Crystal & System & Theory & Remark & Reaction energy relative to the separated reactants [eV] \\
\hline
bixbyite-structure In2O3(111) surface hydroxylated with 3.4 bridge-bonded OH per nm² & reaction O-InMe2* + O3 → O-InMe(OOOMe)* (oxidant's insertion; following O-H* + InMe3 → O-InMe2* + CH4; the grafted In is bonded to one O and one OH of the surface), 1.78 nm² cell & rev-vdW-DF2//r2SCAN+rVV10 & not checked against measurements & -2.79 \\